Calculated properties

| compound | case | method | remark | result |
|---|---|---|---|---|
| V_O–2H complex near the o-Hf0.5Zr0.5O2(100)/a-SiO2 interface | located 5.9 Å inside the orthorhombic Hf0.5Zr0.5O2 layer from interface 1 | DFT (r2SCAN) | one site in one model; a metastable level in HSE06; the same calculation in HSE06 missed its lab check | thermodynamic transition level (+2/+1) with respect to the valence band maximum of orthorhombic Hf0.5Zr0.5O2 3.78 eV; thermodynamic transition level (+1/0) with respect to the valence band maximum of orthorhombic Hf0.5Zr0.5O2 1.42 eV |
| interstitial hydrogen close to the interface of o-Hf0.5Zr0.5O2(100) with amorphous Al2O3 | 1.4 Å from interface 1 in a-Al2O3, bonded to 1 O for q = +1 and to 1 Hf + 1 Zr for q = -1 | HISS | one site in one model; a metastable level in HSE06; the H stays a proton, with its electrons on the stack's own atoms; its depth differs with its charge; the same calculation in HSE06 missed its lab check | thermodynamic transition level (+1/0) with respect to the valence band maximum of orthorhombic Hf0.5Zr0.5O2 5.99 eV; thermodynamic transition level (0/-1) with respect to the valence band maximum of orthorhombic Hf0.5Zr0.5O2 3.88 eV |